Computed values

Calculations on Zn4CdSe2Te3 (R3m) with HSE yield a unit-cell edge length a of 4.274 Å, a unit cell dimension c of 52.68 Å, a mass density of 5.468 g/cm3, a ⟨dNN⟩ of 2.576 Å and a minimum atomic pair distance r_min of 2.465 Å.
Calculations on Al3Ga2In3As8 (P222) with r²SCAN yield a unit-cell edge length a of 5.824 Å, a b-axis length of 5.835 Å and a unit cell dimension c of 11.68 Å.
With r²SCAN, we obtain for CdNaSb (P4/nmm) a unit-cell edge length a of 4.643 Å and a unit cell dimension c of 7.679 Å.
With r²SCAN, we obtain for MoTa (C2/m) a unit-cell edge length a of 9.700 Å, a b-axis length of 4.535 Å, a unit cell dimension c of 5.523 Å, a mass density of 13.75 g/cm3, a ⟨dNN⟩ of 2.748 Å and a conventional unit cell angle β of 124.4 degrees.
Calculations on the point defect Br_{O} (site 2 of 3) in Ruddlesden–Popper Ti2Sr3O7 (I4/mmm) (1-in-14 replacement) with r²SCAN yield a unit-cell edge length a of 3.917 Å, a unit cell dimension c of 24.05 Å, a mean distance between the dopant and the closest atom of 3.066 Å and a change in cell volume per atom of 18.51 %.
Calculations on the point defect Ge_{Sb} (site 2 of 2) in ScY5Sb6 (C2/m) (1-in-18 replacement) with r²SCAN yield a unit-cell edge length a of 7.522 Å, a b-axis length of 13.03 Å, a unit cell dimension c of 7.520 Å, an average distance from the dopant site to its 6 nearest neighbors of 2.948 Å and a change in cell volume per atom of -0.818 %.
Calculations on Rh8Pt3 (C2/m) with r²SCAN yield a unit-cell edge length a of 8.588 Å, a b-axis length of 3.837 Å and a unit cell dimension c of 9.781 Å.
Calculations on Zn7MgS7Te (P1) with r²SCAN yield a unit-cell edge length a of 3.903 Å, a b-axis length of 7.487 Å and a unit cell dimension c of 12.11 Å.